Compound; Symmetry; Case; Method; Remark; Result
MgPdGa; Pnma; (010) surface, 6.3 Å film; HSE06; doubtful; N(E) within ~0.2 eV of EF 0.303 states/eV per atom
BiGaCsH; P3m1, trigonal; (11-20) face, 6.8 Å slab; HSE06; -; conduction band minimum below the vacuum level 2.28 eV